DFT results

Within r2SCAN on r2SCAN+rVV10 geometries, a surface Ru atom (bonded to 9 Ru, and to N of the adsorbate; 0.1 Å above the adsorbate-free surface's top heavy atom) beside reacted SiH2(NEt2)2 (split into C8H20N2Si (on Ru) and 2 × H (on Ru)) on uncovered (0001) face of ruthenium (coverage 0.63 per nm²) (remark: other products may be lower) is found to have a Bader charge of Ru (ground state) of 0.11 e and a Bader charge of Ru (with the core hole, counting its charge) of -0.18 e.